Q: What does r2SCAN+rVV10 give for a C atom (in C8H21N2Si; bonded to 3 H and C; one of 4 alike) of reacted SiH2(NEt2)2 (split into C8H21N2Si (on N and Si) and H (on Si)) on bare β-Si3N4 (0001) surface (adsorbate coverage of 0.67 per nm²) (remark: the surface is metastable, as it has a lower form; other products may be lower)?
A: The bond length C-H is 1.09 Å, the bond length C-C is 1.51 Å and the height above the adsorbate-free surface's top heavy atom is 2.8 Å.

Task: estimate the r2SCAN+rVV10 result for a C atom (bonded to 3 H and C; one of 6 alike) of intact adsorbed SiH2(NHtBu)2 on fluorinated monoclinic HfO2(-111) surface (18.3 F/nm²) (adsorbate coverage of 0.76 per nm²) (remark: the surface is metastable, as it has a lower form; a bond of the surface opens).
Answer: bond length C-H 1.09 Å, bond length C-C 1.53 Å and height above the adsorbate-free surface's top heavy atom 2.0 Å

Task: estimate the r2SCAN+rVV10 result for a C atom (in C2H3O2; bonded to 3 H and C) of the adsorbed product of the step OH* + AcOH → OAc* + H2O on hydroxylated hexagonal La2O3(0001), with 10.0 OH per nm² (coverage 0.83 per nm²) (remark: one of several forms of this termination; the surface is metastable, as it has a lower form; the product may have lower forms).
Answer: bond length C-H 1.09 Å, bond length C-C 1.51 Å and height above the adsorbate-free surface's top heavy atom 2.4 Å

Task: estimate the r2SCAN+rVV10 result for a C atom (bonded to 3 H and C) of intact adsorbed EtOH on hydroxylated anatase TiO2(001), with 4.7 terminal OH per nm² (coverage 0.78 per nm²) (remark: the real surface's full reconstruction is left out).
Answer: bond length C-H 1.09 Å, bond length C-C 1.51 Å and height above the adsorbate-free surface's top heavy atom 1.8 Å

Q: What does r2SCAN+rVV10 give for a C atom (in C5HF6O2, which has no bond to the surface; bonded to H and 2 C) of reacted hexafluoroacetylacetone (enol) (split into C5HF6O2 (with no bond to the surface) and H (on N)) on GaN(0001) with three NH2 and one NH3 per four outermost Ga atoms, one on each (adsorbate coverage of 0.95 per nm²) (remark: the slab has an unscreened polarization field; other products may be lower)?
A: The bond length C-H is 1.08 Å, the shortest bond length C-C is 1.39 Å, the longest bond length C-C is 1.41 Å and the height above the adsorbate-free surface's top heavy atom is 3.4 Å.

Task: estimate the r2SCAN+rVV10 result for a C atom (in C2H3O2; bonded to 3 H and C) of reacted acetic acid (split into C2H3O2 (on C and Si) and H (on C)) on clean 4H-SiC(11-20) surface (adsorbate coverage of 0.93 per nm²) (remark: other products may be lower).
Answer: bond length C-H 1.09 Å, bond length C-C 1.51 Å and height above the adsorbate-free surface's top heavy atom 2.6 Å

Task: estimate the r2SCAN+rVV10 result for a C atom (bonded to H, 2 C and Hf; one of 5 alike) of intact adsorbed HfCp(NMe2)3 on bare NiSi (010) substrate (Pnma axes, b < a, c) (adsorbate coverage of 0.44 per nm²) (remark: the thin slab distorts; the surface is metastable, as it has a lower form).
Answer: bond length C-H 1.08 Å, bond length C-C 1.41 Å, bond length C-Hf 2.54 Å and height above the adsorbate-free surface's top heavy atom 5.5 Å

Q: What does r2SCAN+rVV10 give for a C atom (in C2H6OSSb; bonded to 2 H, O and C) of the adsorbed product of the step O-Sb(OEt)2* + H2S → O-Sb(OEt)(SH)* + EtOH (earlier: Sb(OEt)3 binds at O-H and loses OEt as EtOH) on (101)-oriented α-cristobalite SiO2 with a single-silanol surface concentration of 4.9 × 10¹⁴ cm⁻² (adsorbate coverage of 0.61 per nm²) (remark: the product may have lower forms)?
A: The bond length C-H is 1.10 Å, the bond length C-O is 1.44 Å, the bond length C-C is 1.51 Å and the height above the adsorbate-free surface's top heavy atom is 2.1 Å.

Task: estimate the r2SCAN+rVV10 result for a C atom (bonded to 2 H, N and C; one of 6 alike) of intact adsorbed Ta(NtBu)(NEt2)3 on bare Si(100), with buckled dimers (p(2×2)) (coverage 0.42 per nm²) (remark: at best metastable, as a reacted form is lower).
Answer: bond length C-H 1.09 Å, bond length C-N 1.50 Å, bond length C-C 1.52 Å and height above the adsorbate-free surface's top heavy atom 2.1 Å

Task: estimate the r2SCAN+rVV10 result for a C atom (bonded to 2 H, C and Si) of intact adsorbed Si(nPr)(OMe)3 on hydroxylated monoclinic ZrO2 (-111) facet with 4.5 μ-OH groups per nm² (adsorbate coverage of 0.75 per nm²) (remark: a bond of the surface opens).
Answer: bond length C-H 1.09 Å, bond length C-C 1.54 Å, bond length C-Si 1.90 Å and height above the adsorbate-free surface's top heavy atom 2.8 Å

Task: estimate the r2SCAN+rVV10 result for a C atom (in C2H6Ga; bonded to 3 H and Ga; one of 2 alike) of the adsorbed product of the step O-H* + GaMe3 → O-GaMe2* + CH4 on hydroxylated rutile SnO2(110) with 4.7 terminal and 4.7 bridging OH per nm² (adsorbate coverage of 0.78 per nm²) (remark: the product may have lower forms).
Answer: bond length C-H 1.09 Å, bond length C-Ga 1.96 Å and height above the adsorbate-free surface's top heavy atom 2.0 Å

Q: What does r2SCAN+rVV10 give for a C atom (in C4H10AlO; bonded to 3 H and Al) of reacted AlMe2(OiPr) (split into C4H10AlClO (with Cl from the slab, with no bond to the surface) and CH3 (on Ge)) on Si0.5Ge0.5(100)-(2×1), with one Cl on each dimer atom (coverage 0.82 per nm²) (remark: one random arrangement of the alloy; other products may be lower)?
A: The bond length C-H is 1.09 Å, the bond length C-Al is 1.93 Å and the height above the adsorbate-free surface's top heavy atom is 3.2 Å.